Calculated properties

formula; space group; functional; result
TiNbPt2; P4/mmm; r2SCAN; "magnitude of the Ti spin magnetic moment with spin-orbit coupling 0.60 Bohr magnetons; net spin moment μS from a spin-orbit calculation 0.69 μB per formula unit"
NpS₆Sc₃; P2₁/m, no. 11; r2SCAN; "magnitude of the Np spin magnetic moment with spin-orbit coupling 3.48 Bohr magnetons; net spin moment μS from a spin-orbit calculation 3.87 μB per formula unit"
NiPt₂Rh; P4/mmm, no. 123; r2SCAN; "magnitude of the Ni spin magnetic moment with spin-orbit coupling 0.98 Bohr magnetons; magnitude of the Rh spin magnetic moment with spin-orbit coupling 0.48 Bohr magnetons; magnitude of the Pt spin magnetic moment with spin-orbit coupling 0.22 Bohr magnetons; net spin moment μS from a spin-orbit calculation 1.80 μB per formula unit"
Br₃C₂Ce₄I₂; C2/m, no. 12; r2SCAN+rVV10; "magnitude of the Ce spin magnetic moment with spin-orbit coupling 0.96 Bohr magnetons; net spin moment μS from a spin-orbit calculation 0.19 μB per formula unit"
CuZnPtO4; Imma; r2SCAN; magnitude of the Cu spin magnetic moment with spin-orbit coupling 0.65 Bohr magnetons
Bi₂FeGaO₆; Cm, no. 8; r2SCAN+U; magnitude of the Fe spin magnetic moment with spin-orbit coupling 3.76 Bohr magnetons
Li₃Pu₃S₈Ta; R-3m, no. 166; r2SCAN; "magnitude of the Pu spin magnetic moment with spin-orbit coupling 4.57 Bohr magnetons; magnitude of the Ta spin magnetic moment with spin-orbit coupling 0.40 Bohr magnetons; net spin moment μS from a spin-orbit calculation 15.50 μB per formula unit"
BrGd₂H₂I₃; P3m1, no. 156; r2SCAN+rVV10; magnitude of the Gd spin magnetic moment with spin-orbit coupling 6.86 Bohr magnetons